Calculated properties

| formula | space group | functional | volume [Å³ per atom] |
|---|---|---|---|
| monoclinic Co4AsP3 | Pm, #6 | r2SCAN meta-GGA | 11.8 |
| monoclinic KNaNpO3 | P2_1/m, #11 | r2SCAN+U | 16.5 |